r²SCAN+U run on orthorhombic InTiF₄ (space group Pnma, orthorhombic) (remark: the magnetic order is undecided) finished: magnetization M = 0.17 μB/atom
r2SCAN run on orthorhombic Y₃ScSi₃ (space group Pnma, orthorhombic) (remark: the magnetic order is undecided) finished: magnetization M = 0.13 μB/atom